Simulation summary

AlAs2Zr6, (10-10) film, slab thickness of about 13 Å, indexed in the ordered cell, Zr atoms nearest the surface replaced with Sc by r2SCAN → theoretical energy band gap 0.00 eV
AgCu in R-3m by LDA → density of states N(E) averaged over approximately EF ± 0.4 eV 0.277 states/eV per atom
Pt2SnU in P63/mmc, (11-20) surface, d_slab = 8.3 Å by PBEsol → γ_surf 1.41 J m⁻²
CaCuO4Pt in Imma by LC-ωPBE → theoretical largest Eg near the Fermi energy 8.199 eV, theoretical energy gap between occupied and unoccupied states 8.199 eV, largest atomic spin magnetic moment 0.714 μB
PbSeSn4Te4 in I4/mmm by HSE06 → theoretical energy band gap 0.15 eV
akimotoite (MgO3Si) in R-3, substitutional Ir on the Mg site, on 1 of 14 sublattice sites by PBEsol → substitution energy 8.48 eV
CuNi2Sb, (110) film, thickness ≈ 10 Å, Au substituted for the outermost Cu by LDA → work function Φ 4.88 eV
Ge3Nb5 in P63/mcm, neutral O in an interstitial position, 32-atom host supercell, Ge-rich regime by HSE06 (remark: doubtful: it includes the strain energy of another functional's geometry) → formation enthalpy -3.81 eV
AlB2-type B2Mg in P6/mmm by vdW-DF → density of states N(E) averaged over approximately EF ± 0.4 eV 0.233 states/eV per atom
FPRhSr in P4/nmm, substitutional Ir on the Rh site, on 1 of 8 sublattice sites by PBEsol (remark: doubtful) → substitution energy 0.32 eV
Cs6OTe2 in P-3, substitutional Se on the Te site, on 1 of 6 sublattice sites by DD-RSH-CAM → theoretical largest Eg near the Fermi energy 3.342 eV, theoretical energy gap between occupied and unoccupied states 3.342 eV
W9NiSi6 in C2, neutral Si vacancy (next to 2 Si and 8 W), 32-atom cell, from the pure elements by PET-OMat-S (machine-learned potential) → formation enthalpy 1.70 eV
CaPbGeO4 in Fdd2 by HSE06 → theoretical energy band gap 4.20 eV
Nb4NiPt in P4mm by r2SCAN → density of states N(E) averaged over approximately EF ± 0.4 eV 0.836 states/eV per atom, modulus of rigidity (Hill average) 56.82 GPa, polycrystalline Young's modulus (Hill) 155.6 GPa, energy relative to the composition-weighted average of Nb2Pt and Nb2Ni in their P4/nmm forms -9.044 meV atom⁻¹, Poisson's ratio νH in the Hill approximation 0.369, polycrystalline longitudinal sound velocity 5.090 km s⁻¹
infinite-layer CaCuO2, substitutional Ta on the Cu site, on 1 of 8 sublattice sites by PBEsol → density of states N(E) averaged over approximately EF ± 0.4 eV 0.197 states/eV per atom
scheelite-type ScVO4 in I41/a, Ru substituting for Sc, 1 in 10 by r2SCAN → substitution energy 8.91 eV